Computed values

InGaZnO₄ in the amorphous phase, 14 O atoms (those within 4 Å of the defect) at an O vacancy holding one H (charge +1; as H on metal; the missing O was bonded to 1 Ga and 3 Zn; nearest metals Zn at 1.8 Å, Zn at 1.9 Å, Zn at 2.6 Å, Ga at 3.0 Å and In at 3.4 Å); DFT-r2SCAN (remark: not checked against measurements; a learned potential made the glass; without the cell's charged background, about 0.2 eV higher per unit of positive charge); average O 1s XPS binding-energy shift (initial-state approximation, referenced to the same atoms without the defect) -0.01 eV